DFT results

PBEsol on r2SCAN+rVV10 geometries gives a freestanding anatase (I41/amd) TiO2 (001) slab with 6 cation layers (2×2 lateral supercell (A = 57 Å²), top and bottom surfaces each carrying 3 NH3) (remark: not checked against measurements; these methods wrongly put other TiO2 phases below rutile) an energy relative to bulk rutile (P42/mnm) and isolated NH3 at 0 K of 47.9 meV per cation and a bulk transformation energy from rutile (P42/mnm) to the polymorph from which the slab was cut of -63.4 meV per cation.